First-principles data

Q: What does r²SCAN+rVV10 give for antipolar orthorhombic (Pbca) HfO2 (clamped to the polar phase's (101) plane at +1% biaxial strain, in its own lowest orientation)?
A: The effective CN of Hf is 6.9, the average bond length of Hf is 2.142 Å, the effective CN of O is 3.5 and the average bond length of O is 2.140 Å.